First-principles data

Ti3Sn2O8 (space group R32) was studied in HSE06 hybrid DFT, where its calculated least direct gap equals 2.43 eV and its calculated band gap with spin-orbit coupling equals 2.41 eV.
Within HSE06+D3, CsRb2NaW2S8 (space group P-3m1) is found to have a net magnetic moment of 0.00 μB per atom.
Sn5O6 (space group C2/c) was studied in r2SCAN meta-GGA, where its shear modulus equals 23 GPa and its Young's modulus equals 55 GPa.
Within r2SCAN meta-GGA, Ca3MgSnTe5 (space group P3m1) is found to have a net magnetic moment of 0.00 μB per atom.
Within r2SCAN+D4, Li3Zr2Ir4Te12 (space group P2/m) is found to have a formation energy of -0.65 eV per atom.
TlAgF2 (space group R-3m) was studied in r2SCAN meta-GGA, where its formation energy equals -1.49 eV per atom.
Within r2SCAN meta-GGA, the neutral aluminum vacancy in Al12Hf35N25 (space group C2/m) is found to have a change of the net moment by a vacancy of 0.00 μB.
CdZn2Sn3N6 (space group C2) was studied in HSE06 hybrid DFT, where its calculated least direct gap equals 1.00 eV and its calculated band gap with spin-orbit coupling equals 1.00 eV.
Within r2SCANh, PbMg15Sb8N24 (space group P1) is found to have a formation energy of -0.43 eV per atom.
FeB-type ZrGe was studied in r2SCAN meta-GGA, where its net magnetic moment equals 0.00 μB per atom.
Within r2SCAN meta-GGA, alpha-Y2TiO5 is found to have a formation energy of -3.74 eV per atom.
hexagonal Pd2Ge (space group P-62m) was studied in r2SCAN meta-GGA, where its density equals 10.49 g/cm³, its energy above competing phases equals -64 meV/atom, its cohesive energy equals 4.54 eV/atom and its states at Fermi level equals 0.21 per eV per atom. When it is measured, the density is 10.69 g/cm³ (Fe2P type, X-ray density).